Computed values

Formula; Symmetry; System; Theory; Result; observed
orthorhombic Cu2ZnSiSe4; -; B on the Si site, 1 in 4; AK13; "theoretical widest gap near the Fermi level 1.542 eV; theoretical gap between filled and empty levels 0.000 eV"; undoped Cu2ZnSiSe4 (wurtz-stannite, Pmn21): band gap 2.2 eV (300 K, indirect)
Cu2CdSiS2Se2; Fmm2; -; HISS; "theoretical widest gap near the Fermi level 2.467 eV; theoretical gap between filled and empty levels 2.467 eV"; -
Hf3SnS8; P2/m; vanadium on the Hf site (site 1 of 2), 1 in 6; r2SCANh; "theoretical widest gap near the Fermi level 0.946 eV; theoretical gap between filled and empty levels 0.946 eV; net spin moment of the cell 1 μB; largest spin moment on one atom 1.125 μB"; -
hexagonal GeSb4Te7; P-3m1; Ir on the Sb site (site 2 of 2), 1 in 12; HSE06 hybrid DFT; "theoretical widest gap near the Fermi level 0.499 eV; theoretical gap between filled and empty levels 0.499 eV"; GeSb4Te7 (amorphous): optical gap 0.5 eV (film, optical transmission)
CdHg4Se3Te2; Cm; neutral Hg vacancy (site 1 of 4), 30-atom cell; HSE06 hybrid DFT; "theoretical widest gap near the Fermi level 0.412 eV; theoretical gap between filled and empty levels 0.000 eV"; -
ordered Mg0.25Cd0.25Zn0.5O; Cmmm; neutral Cd antisite on the Zn site, 32-atom cell; HSE06 hybrid DFT; "theoretical widest gap near the Fermi level 2.515 eV; theoretical gap between filled and empty levels 2.515 eV"; -
SrGa4O7; Pmn2_1; neutral native Sr interstitial, 48-atom cell; r2SCAN meta-GGA; "theoretical widest gap near the Fermi level 2.394 eV; theoretical gap between filled and empty levels 2.394 eV"; -
Cs2PtCl2Br2; Pmm2; -; HSE03; "theoretical widest gap near the Fermi level 3.102 eV; theoretical gap between filled and empty levels 3.102 eV"; -